Calculated properties

HfZrO4 (space group Pmmn), (100) surface, 7.2 Å film by DFT-PBE → average nearest-neighbor distance 2.022 angstrom, distance between the top and bottom atomic planes of the slab 5.720 angstrom, minimum nearest-neighbour distance 2.001 angstrom
In4GaSb5 (space group Imm2), (100) surface, 6.8 Å film by DFT-PBEsol → average nearest-neighbor distance 2.757 angstrom, distance between the top and bottom atomic planes of the slab 5.212 angstrom, minimum nearest-neighbour distance 2.632 angstrom
Hf2Ge (space group I4/mcm), (101) facet, 10.3 Å film by DFT-PBEsol → average nearest-neighbor distance 2.742 angstrom, distance between the top and bottom atomic planes of the slab 8.644 angstrom, minimum nearest-neighbour distance 2.664 angstrom
delafossite PdCoO2 (space group R-3m), (11-20) facet, 5.6 Å film by DFT (LDA) → average nearest-neighbor distance 1.852 angstrom, distance between the top and bottom atomic planes of the slab 4.125 angstrom, minimum nearest-neighbour distance 1.805 angstrom
Co (space group Fm-3m), (111) surface, 8.1 Å film by DFT-PBE → average nearest-neighbor distance 2.426 angstrom, distance between the top and bottom atomic planes of the slab 5.997 angstrom, minimum nearest-neighbour distance 2.426 angstrom
MgCdZnO3 (space group Imm2), (100) surface, 6.7 Å film by DFT-PBEsol → average nearest-neighbor distance 1.955 angstrom, distance between the top and bottom atomic planes of the slab 5.139 angstrom, minimum nearest-neighbour distance 1.877 angstrom
HfGeO4 (space group P2/c), (001) facet, 9.9 Å film by DFT-PBEsol → average nearest-neighbor distance 1.918 angstrom, distance between the top and bottom atomic planes of the slab 8.257 angstrom, minimum nearest-neighbour distance 1.864 angstrom
MnCu (space group R-3m), (10-10) facet, 3.5 Å film by DFT-PBEsol (remark: doubtful) → average nearest-neighbor distance 2.329 angstrom, distance between the top and bottom atomic planes of the slab 2.443 angstrom, minimum nearest-neighbour distance 2.170 angstrom